formula & symmetry & system & theory & remark & electron affinity [eV] & measured \\
\hline
ordered Sn₀.₅Ge₀.₅S₂ & P2/m & isolated sheet, 2-layer slab & PBE+D3(BJ) & - & 5.58 & - \\
ferroelectric orthorhombic HfO₂ & - & (010) surface, t_film = 10.0 Å & DFT (PBEsol) & - & 3.47 & HfO2 (phase not stated): electron affinity = 2.5 eV \\
W2MoS3Se3 & Cm & sheet, 2 layers & DFT (PBEsol) & doubtful & 4.11 & - \\
1T-SnSe₂ & - & isolated sheet, 2-layer slab & r2SCAN+rVV10 & - & 5.36 & SnSe2 (P-3m1): electron affinity = 5.18 eV (n-type) \\